Relaxed structures from a DFT study of Ru(EtCp)2 adsorbed on Ru(10-15) precovered with 1.2 (EtCp) per nm²

They can include metastable forms and reference structures, such as a clean host or a free molecule. Learned potentials proposed many of the starting structures, and made any amorphous part.

A slab (C28H36Ru101), relaxed in rev-vdW-DF2 with the first 50 atoms held:
165
Lattice="14.2115 0 0 -6.4626 11.9131 0 0 0 25" pbc="T T F"
Ru 7.378 0.919 6
Ru 6.086 3.301 6
Ru 4.793 5.684 6
Ru 3.501 8.067 6
Ru 2.208 10.449 6
Ru 0.273 0.148 6.134
Ru -1.02 2.53 6.134
Ru -2.312 4.913 6.134
Ru -3.605 7.296 6.134
Ru -4.897 9.678 6.134
Ru 4.793 1.058 6.803
Ru 3.501 3.441 6.803
Ru 2.208 5.824 6.803
Ru 0.916 8.206 6.803
Ru -0.377 10.589 6.803
Ru 11.899 0.287 6.937
Ru 10.607 2.67 6.937
Ru 9.314 5.053 6.937
Ru 8.022 7.435 6.937
Ru 6.729 9.818 6.937
Ru 2.208 1.198 7.607
Ru 0.916 3.581 7.607
Ru -0.377 5.963 7.607
Ru -1.669 8.346 7.607
Ru -2.962 10.729 7.607
Ru 9.314 0.427 7.741
Ru 8.022 2.81 7.741
Ru 6.729 5.192 7.741
Ru 5.437 7.575 7.741
Ru 4.144 9.957 7.741
Ru -0.377 1.338 8.411
Ru -1.669 3.72 8.411
Ru -2.962 6.103 8.411
Ru -4.254 8.485 8.411
Ru -5.547 10.868 8.411
Ru 6.729 0.567 8.544
Ru 5.437 2.949 8.544
Ru 4.144 5.332 8.544
Ru 2.852 7.714 8.544
Ru 1.559 10.097 8.544
Ru 11.25 1.477 9.214
Ru 9.957 3.86 9.214
Ru 8.665 6.242 9.214
Ru 7.372 8.625 9.214
Ru 6.08 11.008 9.214
Ru 4.144 0.706 9.348
Ru 2.852 3.089 9.348
Ru 1.559 5.471 9.348
Ru 0.267 7.854 9.348
Ru -1.026 10.237 9.348
Ru 8.697 1.613 10.03
Ru 7.378 4.007 10.033
Ru 6.089 6.39 10.021
Ru 4.783 8.768 10.009
Ru 3.507 11.167 10.024
Ru 1.561 0.841 10.114
Ru 0.284 3.233 10.123
Ru -1.016 5.616 10.107
Ru -2.308 8.003 10.109
Ru -3.599 10.383 10.125
Ru 6.069 1.77 10.774
Ru 4.795 4.14 10.778
Ru 3.494 6.524 10.784
Ru 2.201 8.895 10.794
Ru 0.888 11.295 10.787
Ru 10.587 5.756 10.935
Ru 8.005 10.511 10.925
Ru 13.18 0.947 10.969
Ru 11.886 3.347 10.952
Ru 9.294 8.119 10.959
Ru 3.459 1.879 11.595
Ru 0.9 6.662 11.636
Ru -0.399 9.041 11.632
Ru 9.275 3.526 11.712
Ru 2.2 4.263 11.652
Ru 8.007 5.868 11.726
Ru 6.707 8.252 11.729
Ru 5.424 10.622 11.75
Ru -1.713 11.429 11.657
Ru 10.561 1.135 11.96
Ru 0.913 2.031 12.335
Ru -0.37 4.389 12.31
Ru -1.664 6.783 12.344
Ru -2.999 9.202 12.316
Ru -4.315 11.536 12.336
Ru 7.902 1.261 12.467
Ru 6.667 3.64 12.485
Ru 5.381 6.012 12.478
Ru 4.079 8.395 12.513
Ru 2.747 10.758 12.517
Ru 12.713 2.258 13.108
Ru 11.334 4.618 13.131
Ru 8.658 9.364 13.088
Ru 2.861 6.218 13.222
Ru 10.105 7 13.189
Ru 1.579 8.567 13.235
Ru 0.261 10.921 13.222
Ru 7.445 11.69 13.158
Ru 5.389 1.38 13.287
Ru 4.112 3.803 13.294
C 4.014 11.908 13.928
Ru 6.08 9.341 14.095
C 10.467 1.4 14.311
H 3.019 11.389 14.265
H 8.31 1.684 14.441
C -1.447 6.725 14.521
C 5.212 11.265 14.57
H 6.224 6.308 14.659
H -0.465 7.166 14.747
H -2.02 9.515 14.705
C 12.616 0.503 14.839
H 9.263 3.14 14.766
C 11.794 1.721 14.866
C 9.257 2.05 14.927
C -1.692 5.302 14.862
C -2.668 7.468 14.933
H 8.452 7.753 14.927
H 1.563 2.363 15.025
H -0.883 4.619 15.131
C 6.268 7.298 15.129
C 4.319 1.546 15.294
C 3.633 2.834 15.321
C 5.932 3.2 15.298
C 11.162 5.171 15.301
C 10.563 6.503 15.345
H 3.507 6.795 15.298
C 7.467 8.073 15.279
H -4.416 9.821 15.296
C 5.739 1.772 15.389
H 6.892 3.712 15.388
C 4.651 3.857 15.401
H 3.816 0.597 15.479
H 1.867 4.03 15.511
C -2.476 8.864 15.483
H 4.806 10.939 15.546
H 13.377 0.392 15.627
H 11.917 2.484 15.642
C 2.185 2.989 15.695
H 2.657 9.12 15.671
H 6.479 1.066 15.764
H 4.517 4.861 15.796
H 10.755 4.336 15.871
C 5.219 7.929 15.886
H 9.71 6.716 15.99
C 7.153 9.207 16.1
C -3.687 9.551 16.087
C 3.858 7.385 16.183
H -1.689 8.773 16.261
C 9.142 1.694 16.418
H 7.845 9.972 16.439
C 2.8 8.428 16.523
C 5.785 9.092 16.462
H 9.032 0.606 16.555
H -3.392 10.49 16.582
H 1.834 7.946 16.733
H -4.189 8.917 16.834
H 8.272 2.186 16.876
H 10.04 2.011 16.97
H 3.944 6.653 17.009
H 5.246 9.803 17.086
C 1.908 2.599 17.156
H 2.166 1.544 17.34
H 0.842 2.737 17.396
H 3.075 9.024 17.407
H 2.498 3.216 17.851

A slab (C28H36Ru101), relaxed in rev-vdW-DF2 with the first 50 atoms held:
165
Lattice="14.2115 0 0 -6.4626 11.9131 0 0 0 25" pbc="T T F"
Ru 7.378 0.919 6
Ru 6.086 3.301 6
Ru 4.793 5.684 6
Ru 3.501 8.067 6
Ru 2.208 10.449 6
Ru 0.273 0.148 6.134
Ru -1.02 2.53 6.134
Ru -2.312 4.913 6.134
Ru -3.605 7.296 6.134
Ru -4.897 9.678 6.134
Ru 4.793 1.058 6.803
Ru 3.501 3.441 6.803
Ru 2.208 5.824 6.803
Ru 0.916 8.206 6.803
Ru -0.377 10.589 6.803
Ru 11.899 0.287 6.937
Ru 10.607 2.67 6.937
Ru 9.314 5.053 6.937
Ru 8.022 7.435 6.937
Ru 6.729 9.818 6.937
Ru 2.208 1.198 7.607
Ru 0.916 3.581 7.607
Ru -0.377 5.963 7.607
Ru -1.669 8.346 7.607
Ru -2.962 10.729 7.607
Ru 9.314 0.427 7.741
Ru 8.022 2.81 7.741
Ru 6.729 5.192 7.741
Ru 5.437 7.575 7.741
Ru 4.144 9.957 7.741
Ru -0.377 1.338 8.411
Ru -1.669 3.72 8.411
Ru -2.962 6.103 8.411
Ru -4.254 8.485 8.411
Ru -5.547 10.868 8.411
Ru 6.729 0.567 8.544
Ru 5.437 2.949 8.544
Ru 4.144 5.332 8.544
Ru 2.852 7.714 8.544
Ru 1.559 10.097 8.544
Ru 11.25 1.477 9.214
Ru 9.957 3.86 9.214
Ru 8.665 6.242 9.214
Ru 7.372 8.625 9.214
Ru 6.08 11.008 9.214
Ru 4.144 0.706 9.348
Ru 2.852 3.089 9.348
Ru 1.559 5.471 9.348
Ru 0.267 7.854 9.348
Ru -1.026 10.237 9.348
Ru 8.676 1.62 10.008
Ru 7.377 4.007 10.005
Ru 6.085 6.383 10.022
Ru 4.797 8.77 10.016
Ru 3.499 11.15 10.021
Ru 1.567 0.848 10.117
Ru 0.274 3.235 10.116
Ru -1.017 5.624 10.121
Ru -2.315 7.988 10.137
Ru -3.605 10.374 10.125
Ru 6.084 1.762 10.783
Ru 4.795 4.148 10.779
Ru 3.5 6.524 10.784
Ru 2.204 8.902 10.789
Ru 0.907 11.291 10.777
Ru 13.169 0.982 10.93
Ru 11.877 3.346 10.897
Ru 10.6 5.74 10.905
Ru 9.298 8.132 10.928
Ru 8.008 10.493 10.952
Ru 3.467 1.883 11.635
Ru 2.152 4.264 11.618
Ru 0.881 6.647 11.649
Ru -0.44 9.014 11.61
Ru -1.696 11.414 11.637
Ru 10.592 1.121 11.73
Ru 9.291 3.5 11.75
Ru 8.018 5.878 11.712
Ru 6.705 8.277 11.723
Ru 5.422 10.648 11.725
Ru 0.856 2.019 12.325
Ru -0.429 4.393 12.324
Ru -2.97 9.177 12.349
Ru -4.296 11.595 12.314
Ru -1.709 6.784 12.368
Ru 7.976 1.278 12.451
Ru 6.712 3.605 12.45
Ru 4.116 8.4 12.451
Ru 5.431 6.009 12.571
Ru 2.832 10.802 12.557
Ru 12.568 2.203 13.073
Ru 11.237 4.548 13.079
Ru 7.396 11.781 13.077
Ru 5.462 1.409 13.198
Ru 4.16 3.737 13.237
Ru 2.847 6.136 13.236
Ru 10.005 6.958 13.172
Ru 1.548 8.565 13.24
Ru 8.693 9.409 13.217
Ru 0.254 10.962 13.244
C 5.99 5.396 14.716
C 3.277 10.343 14.743
C 2.598 11.599 14.717
H 9.568 0.649 14.81
H -0.183 4.304 14.802
H 7.078 5.384 14.783
C 5.164 6.565 14.787
H 5.544 7.579 14.924
C -3.875 9.351 14.922
H -2.858 9.761 14.895
H 4.357 10.243 14.866
Ru -2.491 6.201 14.985
C 5.17 4.23 15.089
C -4.168 7.9 15.052
C 2.308 9.29 15.103
C 1.182 11.405 15.122
H 2.216 0.213 15.187
C 3.799 6.153 15.164
H 0.389 6.911 15.24
C 8.574 7.884 15.152
C 1.011 9.957 15.24
C 3.822 4.695 15.314
H 7.985 6.986 15.309
C 8.074 9.209 15.336
C -5.036 10.135 15.251
H 0.472 0.145 15.448
H 4.93 0.45 15.37
H 12.117 2.617 15.529
C -0.727 4.974 15.474
H 5.6 3.354 15.579
H 7.055 9.467 15.624
H 7.21 1.508 15.675
H 2.776 2.869 15.747
C -5.033 11.561 15.719
H 9.805 3.524 15.784
C -0.39 6.344 15.751
H 3.188 6.755 15.843
H 2.592 8.469 15.763
H 0.176 9.502 15.776
H 1.789 4.324 15.875
H -3.655 7.313 15.919
C 7.008 0.493 16.067
C 2.789 3.919 16.089
C 5.509 0.323 16.31
C -1.819 4.569 16.326
C 11.841 3.181 16.449
C 10.33 3.101 16.655
H -1.194 11.231 16.694
H 10.013 2.055 16.782
C -1.259 6.796 16.778
H 7.537 0.428 17.04
H 5.137 1.06 17.038
C -2.151 5.717 17.122
H -1.287 7.801 17.196
C -4.821 11.662 17.237
H 12.364 2.67 17.281
H -3.858 11.212 17.526
H 1.646 0.801 17.558
H 10.013 3.656 17.551
C 3.053 3.97 17.602
H 4.031 3.531 17.849
H -5.619 11.137 17.784
H -2.93 5.758 17.881
H 3.049 5.009 17.966
H 2.278 3.414 18.153
